We ran PBE0-D3(BJ)//ωB97X-D3(BJ) on gaseous VO(OH) (name: hydroxooxovanadium) (remark: not checked against measurements) and found that its vertical ionization energy is 8.77 eV, its adiabatic ionization energy is 8.12 eV, its vertical electron affinity is 1.20 eV, its adiabatic electron affinity is 1.35 eV and its anion vertical detachment energy is 1.45 eV.
We ran RPBE on r2SCAN geometries on the recoil ejection of Cl from the surface of bare buckled-dimer Si(100)-p(2×2) + Cl (13.5 nm⁻²) (outward normal impulse on an outermost chlorine atom bound to 1 surface silicon atom, 1.18 nm² simulation cell at 0 K) (remark: the same calculation in r2SCAN missed its lab check on differences between elements' cohesive energies) and found that its frozen-atom removal energy (to take neutral Cl far away with every atom frozen) is 4.05 eV.
When a-InGaZnO (In:Ga:Zn = 2:1:2) with one O atom replaced by N (first coordination shell of the O site before defect formation: Zn 1.88 Å, Ga 2.07 Å, In 2.16 Å, In 2.34 Å) is calculated with HSE06 (relaxed in HSE06) (remark: a learned potential made the glass; not checked against measurements, and a related check on crystals missed; the RPA puts such levels lower in energy; one site in one model), the transition level below conduction band (+1/-1) is 0.74 eV.
We ran PBEsol at r2SCAN's lattice on $\mathrm{H_{i}}$–$\mathrm{Ag_{Zn}}$ in wurtzite ZnO (charge state 0, Cs symmetry) and found that its bond length H-O (at the defect) is 0.999 Å.
When the reaction CoCp(CO)2* → Co(cyclo[CCHCHCHCH])(CO)2* + H* on Co(0001) is calculated with harmonic transition-state theory on rev-vdW-DF2 (remark: this method missed its lab check on barriers; a lower path, on which other bonds change too, may exist), the log10 of the forward rate constant in s⁻¹ (200 °C) is 6.0, the log10 of the forward rate constant in s⁻¹ (300 °C) is 7.2, the log10 of the forward rate constant in s⁻¹ (400 °C) is 8.2, the log10 of the backward rate constant in s⁻¹ (300 °C, per site at unit coverages) is 4.8 and the log10 of the reaction probability per collision from the gas (300 °C) is 0.0.
We ran rev-vdW-DF2 with spin-orbit coupling on monolayer SnSe2 on a polar monolayer of CuInP2Se6 (√3×√3 on 1×1 cells, rotated by 30°, the polar layer strained to fit, the polar layer's dipole away from SnSe2, which lies on its side without the Cu) (remark: not checked against measurements) and found that its valence band maximum relative to the vacuum above (at Γ in the supercell's folded zone) is -6.092 eV, its share of the valence band maximum on layer 1 from the bottom is 14 %, its share of the valence band maximum on layer 2 from the bottom is 86 %, its conduction band minimum relative to the vacuum above (at Γ in the supercell's folded zone) is -5.534 eV, its share of the conduction band minimum on layer 1 from the bottom is 92 % and its share of the conduction band minimum on layer 2 from the bottom is 8 %.
When wurtzite AlN co-doped with Mg (12.5% of cation sites) and W (4.17% of cation sites) (stress-free, Al$_{40}$Mg$_{6}$W$_{2}$N$_{48}$ SQS supercell, one configuration, monodomain) is calculated with GGA-PBEsol (remark: not checked against measurements), the piezoelectric constant e33 is 1.95 C/m², the piezoelectric constant e31 is -0.64 C/m², the piezoelectric constant e15 is -0.30 C/m² and the piezoelectric constant e31,f of a clamped film is -1.43 C/m².
When Rh adatom on a free-standing 1H-TaS$_{2}$ monolayer containing a single top-layer S vacancy (at the transition state for crossing the sheet) is calculated with rev-vdW-DF2, the deformation energy of the sheet is 3.47 eV.
When SiH3F adsorbed on Si-terminated hexagonal MoSi2(10-11) is calculated with optB88-vdW//rev-vdW-DF2 (remark: the same calculation in rev-vdW-DF2 missed its lab check on binding energies), the harmonic free energy of adsorption at 10 Pa (200 °C) is 0.73 eV, the harmonic free energy of adsorption at 10 Pa (300 °C) is 0.94 eV and the harmonic free energy of adsorption at 10 Pa (400 °C) is 1.14 eV.
We ran r2SCAN+rVV10 on HfO$_{2}$, tetragonal, S.G. P42/nmc, cation sites 12.5% Sc and 12.5% Ta (relaxed lattice parameters and positions (zero stress), one Hf$_{24}$Sc$_{4}$Ta$_{4}$O$_{64}$ SQS, no configurational averaging) (remark: the tetragonal cell is distorted, and is tetragonal only on average) and found that its effective coordination number of Sc is 6.1, its mean bond length of Sc is 2.137 Å, its effective coordination number of Hf is 6.6, its mean bond length of Hf is 2.129 Å, its effective coordination number of Ta is 5.7 and its mean bond length of Ta is 1.999 Å.
We ran ωB97M-V//r2SCAN+rVV10 on the reaction [CH3S]* + Mo(CO)6 → [CH3S]Mo(CO)5* + CO at a full inhibitor layer of methanethiol (bound by MeSH + OH* → CH3S* + H2O; 4.5 per nm²), less one molecule per cell, on a-Al$_{2}$O$_{3}$ with an OH site density of 7.2 sites/nm² (supercell area of 1.11 nm²) (remark: not checked against measurements; one patch of a glass that a learned potential made; the slab has a lower form) and found that its reaction energy (from the separated reactants to the adsorbed products) is -0.45 eV and its reaction energy (from the separated reactants to the separated products) is -0.29 eV.
When Pca2₁ ZrO$_{2}$ with Mg on 3.12% and Nb on 6.25% of the cation sites (no applied stress, random alloy modelled by one Zr$_{29}$Nb$_{2}$MgO$_{64}$ SQS, single-domain, axis convention: 1 the longest axis, 3 parallel to P on the fluorite-referenced branch) is calculated with r²SCAN (remark: not checked against measurements), the piezoelectric constant e33 is -1.57 C/m², the piezoelectric constant e31 is -2.34 C/m², the piezoelectric constant e32 is -2.03 C/m², the piezoelectric constant e15 is -0.36 C/m² and the piezoelectric constant e24 is 0.77 C/m².
We ran LAK on r2SCAN geometries on an O atom (bonded to 1 In and 3 Zn at 1.99 to 2.17 Å) in amorphous In-Ga-Zn oxide (In:Ga:Zn = 2:1:3) (defect-free, quenched sample 2) (remark: such values missed their lab check; a learned potential made the glass) and found that its quadrupole coupling C_Q of ¹⁷O is 2.93 MHz.
When an O atom (bonded to 2 Ga and 1 Zn; 2.52 Å from the defect) at interstitial H (charge -1; as H on metal; nearest metals Ga at 1.6 Å, Zn at 1.8 Å, Ga at 3.0 Å, Ga at 3.3 Å and Zn at 3.4 Å) in amorphous phase of In-Ga-Zn-O with 1:3:2 cation stoichiometry is calculated with HSE06 on r2SCAN geometries (remark: such values missed their lab check; a learned potential made the glass; usually not the lowest form at this charge), the quadrupole coupling C_Q of ¹⁷O is 5.08 MHz.
When an O atom (bonded to 1 In, 1 Ga and 2 Zn at 1.93 to 2.25 Å) in amorphous phase of In-Ga-Zn-O with 3:1:2 cation stoichiometry (defect-free, melt-quenched sample 6) is calculated with LAK on r2SCAN geometries (remark: such values missed their lab check; a learned potential made the glass), the quadrupole coupling C_Q of ¹⁷O is 1.50 MHz.
We ran r2SCAN on HSE06 geometries on S on O's site in InGaZnO4 (P2/m) (Ga and Zn ordered in rows, charge +1, spin 1/2, on the O site with 2 Ga and 2 Zn at a mean 2.03 Å, about Cs symmetry, nucleus: Zn with 4 O at 1.91 to 2.02 Å and 1 S at 2.46 Å, 2.46 Å from the atom with the most spin) (remark: this charge is never the stable one) and found that its quadrupole coupling eQVzz/h of ⁶⁷Zn is -6.34 MHz and its net spin on the atom (in its Voronoi cell) is 0.052 electrons.